Calculated properties

KOH·4H2O (Amm2), no spin | r²SCAN+rVV10 | density: 1.83 g/cm³ | cohesive energy: 3.57 eV/atom
Ga4Mg (I4/m) | PBE | density: 5.31 g/cm³ | energy above competing phases: 27 meV/atom | cohesive energy: 2.46 eV/atom | states at Fermi level: 0.39 per eV per atom
t-BaF4Sn | r²SCAN+rVV10 | density: 5.49 g/cm³ | energy above competing phases: -40 meV/atom | cohesive energy: 4.93 eV/atom; vs measured: density = 5.15 g/cm³ (tetragonal, X-ray density)
Fe2AlO4 spinel (Fd-3m) | r2SCAN | density: 4.77 g/cm³ | energy above competing phases: 65 meV/atom | cohesive energy: 5.61 eV/atom | states at Fermi level: 0.47 per eV per atom
Mg2AlTaO6 (R3) | r2SCAN | density: 5.74 g/cm³ | energy above competing phases: 34 meV/atom | cohesive energy: 6.33 eV/atom
K2Mn2MoN4 (P4_2/nnm) | r2SCAN | density: 3.52 g/cm³ | cohesive energy: 4.04 eV/atom
IrNa2O4 (P2_1/c) | r²SCAN+rVV10 | density: 6.00 g/cm³ | cohesive energy: 4.29 eV/atom | states at Fermi level: 0.36 per eV per atom
HgTe (R-3m) | r²SCAN+D4 | density: 7.72 g/cm³ | states at Fermi level: 0.036 per eV per atom; vs measured: HgTe (F-43m): density = 8.17 g/cm³